DFT (r2SCAN) run on Sn(AsF6)2 [P213] finished: formation enthalpy = -2.3 eV per atom
Slack's formula on r2SCAN's elastic constants run on CuNbO3 [P-1] finished: phonon thermal conductivity at room temperature (Slack model) = 0.7 W/(m K)